Simulation summary

| compound | symmetry | case | functional | remark | energy of substitution [eV] |
|---|---|---|---|---|---|
| Ti2VN3 | I4/mmm | Fe substituting for V, 1 in 5 | PET-OMat-S (machine-learned potential) | - | 2.01 |
| ordered MoS0.25Se1.75 | P3m1, trigonal | phosphorus substitutional on selenium (P_Se) (site 3 of 7), 1/21 substitution | LDA | doubtful: it includes the strain energy of another functional's geometry | 1.14 |
| delafossite CuAlO2 | R-3m, rhombohedral | silicon substitutional on aluminum (Si_Al), 1/7 substitution | GGA-PBEsol | - | 2.66 |
| ordered SrNiSi0.5Ge0.5 | Pmm2, orthorhombic | gallium substitutional on germanium (Ga_Ge), 1/4 substitution | r²SCAN | - | 0.47 |